Computed values

Q: What does DD-PBE0 on HSE06 geometries give for a strontium dopant on a hafnium site adjacent to a zirconium dopant on a hafnium site in monoclinic HfO2 [#14] (charge -1, spin 1/2, about C1 symmetry, nucleus: Hf with 7 O at 2.04 to 2.21 Å, 3.09 Å from the atom with the most spin) (remark: the isotropic part lacks core polarization)?
A: The isotropic component of the ¹⁷⁷Hf hyperfine tensor is -6.55 MHz and the ¹⁷⁷Hf dipolar HFC A_dip (A∥ = A_iso + 2A_dip) is -0.28 MHz.

Q: What does HSE06 hybrid DFT give for an yttrium dopant on a hafnium site adjacent to hydrogen in an interstitial position in hafnium zirconium oxide HfZrO4 [#7] (polar orthorhombic phase, Hf and Zr in alternate (001) planes, charge +1, spin 1/2, about C1 symmetry, nucleus: Hf with 7 O at 2.07 to 2.16 Å and 1 H at 2.42 Å, 3.22 Å from the atom with the most spin) (remark: the isotropic part lacks core polarization)?
A: The isotropic component of the ¹⁷⁷Hf hyperfine tensor is -5.41 MHz and the ¹⁷⁷Hf dipolar HFC A_dip (A∥ = A_iso + 2A_dip) is -0.17 MHz.